First-principles data

When the gas-phase reaction InMe2(dmp) → InMe(dmp) + Me (dmp: 3-dimethylaminopropyl) is calculated with a collision-limit estimate on r2SCAN-D4//PBE0-D3(BJ) (remark: not checked against measurements), the log10 k<sub>∞</sub> (s⁻¹), upper bound, 200 °C is -9.1, the log10 k<sub>∞</sub> (s⁻¹), upper bound, 300 °C is -4.3 and the log10 k<sub>∞</sub> (s⁻¹), upper bound, 400 °C is -1.0.
When the gas-phase reaction ZrCl(OH)3 → Zr(OH)3 + Cl is calculated with a collision-limit estimate on ωB97M(2)//PBE0-D3(BJ) (remark: not checked against measurements), the log10 k<sub>∞</sub> (s⁻¹), upper bound, 200 °C is -38.2, the log10 k<sub>∞</sub> (s⁻¹), upper bound, 300 °C is -28.8 and the log10 k<sub>∞</sub> (s⁻¹), upper bound, 400 °C is -22.2.
When the gas-phase reaction Ta(NMe2)5 → Ta(NMe2)4 + NMe2 is calculated with a collision-limit estimate on ωB97M(2)//PBE0-D3(BJ) (remark: not checked against measurements), the log10 k<sub>∞</sub> (s⁻¹), upper bound, 200 °C is -11.5, the log10 k<sub>∞</sub> (s⁻¹), upper bound, 300 °C is -5.9 and the log10 k<sub>∞</sub> (s⁻¹), upper bound, 400 °C is -2.0.
We ran a collision-limit estimate on PBE0-D3(BJ) on the gas-phase reaction PtMe2(PMe3)2 → PtMe(PMe3)2 + Me (remark: not checked against measurements) and found that its log10 k<sub>∞</sub> (s⁻¹), upper bound, 200 °C is -10.4, its log10 k<sub>∞</sub> (s⁻¹), upper bound, 300 °C is -5.1 and its log10 k<sub>∞</sub> (s⁻¹), upper bound, 400 °C is -1.4.
When the gas-phase reaction CoCp(CO)(NMe3) → CoCp(CO) + NMe3 is calculated with a collision-limit estimate on r2SCAN-D4//PBE0-D3(BJ) (remark: not checked against measurements; a ground state's spin is unsure; at the collision or kT/h limit), the log10 k<sub>∞</sub> (s⁻¹), upper bound, 400 °C is 13.1.
We ran a collision-limit estimate on r2SCAN-D4//PBE0-D3(BJ) on the gas-phase reaction InH2Et → InH2 + Et (remark: not checked against measurements) and found that its log10 k<sub>∞</sub> (s⁻¹), upper bound, 200 °C is -5.6, its log10 k<sub>∞</sub> (s⁻¹), upper bound, 300 °C is -1.4 and its log10 k<sub>∞</sub> (s⁻¹), upper bound, 400 °C is 1.5.
When the gas-phase reaction SiMe3(SiH3) → SiMe3 + SiH3 is calculated with a collision-limit estimate on ωB97M-V//PBE0-D3(BJ) (remark: not checked against measurements), the log10 k<sub>∞</sub> (s⁻¹), upper bound, 200 °C is -18.3, the log10 k<sub>∞</sub> (s⁻¹), upper bound, 300 °C is -11.9 and the log10 k<sub>∞</sub> (s⁻¹), upper bound, 400 °C is -7.5.
We ran a collision-limit estimate on r2SCAN-D4//PBE0-D3(BJ) on the gas-phase reaction [AlF3]2 → 2 AlF3 (remark: not checked against measurements) and found that its log10 k<sub>∞</sub> (s⁻¹), upper bound, 200 °C is -4.9, its log10 k<sub>∞</sub> (s⁻¹), upper bound, 300 °C is -0.9 and its log10 k<sub>∞</sub> (s⁻¹), upper bound, 400 °C is 1.9.
When the gas-phase reaction Cu(nacnac)(PMe3) → Cu(nacnac) + PMe3 (nacnac: N,N'-dimethyl-2,4-pentanediiminato) is calculated with a collision-limit estimate on PBE0-D3(BJ) (remark: not checked against measurements), the log10 k<sub>∞</sub> (s⁻¹), upper bound, 200 °C is 2.3, the log10 k<sub>∞</sub> (s⁻¹), upper bound, 300 °C is 5.1 and the log10 k<sub>∞</sub> (s⁻¹), upper bound, 400 °C is 7.1.
We ran a collision-limit estimate on PBE0-D3(BJ) on the gas-phase reaction HfMe2 → HfMe + Me (remark: not checked against measurements; spin-orbit coupling is treated only roughly) and found that its log10 k<sub>∞</sub> (s⁻¹), upper bound, 200 °C is -16.3, its log10 k<sub>∞</sub> (s⁻¹), upper bound, 300 °C is -10.6 and its log10 k<sub>∞</sub> (s⁻¹), upper bound, 400 °C is -6.5.
We ran a collision-limit estimate on r2SCAN-D4//PBE0-D3(BJ) on the gas-phase reaction Ti(NMe2)3(acac) → Ti(NMe2)2(acac) + NMe2 (acac: acetylacetonato) (remark: not checked against measurements) and found that its log10 k<sub>∞</sub> (s⁻¹), upper bound, 200 °C is -3.9, its log10 k<sub>∞</sub> (s⁻¹), upper bound, 300 °C is 0.3 and its log10 k<sub>∞</sub> (s⁻¹), upper bound, 400 °C is 3.2.
When the gas-phase reaction AsMe2(vinyl) → AsMe2 + vinyl is calculated with a collision-limit estimate on CCSD(T)//PBE0-D3(BJ) (remark: not checked against measurements), the log10 k<sub>∞</sub> (s⁻¹), upper bound, 200 °C is -14.8, the log10 k<sub>∞</sub> (s⁻¹), upper bound, 300 °C is -8.9 and the log10 k<sub>∞</sub> (s⁻¹), upper bound, 400 °C is -4.7.